First-principles data

[Boltzmann equation in r2SCAN+U] Ni4Ta2O9 (P-3c1, No. 165) (remark: without scattering by spins): lattice thermal conductivity anisotropy κ_max/κ_min at 600 K (r2SCAN+U, BTE) = 1.04, lattice thermal conductivity along the least conductive direction at 600 K (BTE, r2SCAN+U) = 3.87 W/m·K, average lattice thermal conductivity at 600 K (r2SCAN+U) = 3.98 W/m·K
[Boltzmann equation in r2SCAN+U] orthoferrite SmFeO3 (remark: without scattering by spins): lattice thermal conductivity anisotropy κ_max/κ_min at 600 K (r2SCAN+U, BTE) = 1.15, lattice thermal conductivity along the least conductive direction at 600 K (BTE, r2SCAN+U) = 2.92 W/m·K, average lattice thermal conductivity at 600 K (r2SCAN+U) = 3.17 W/m·K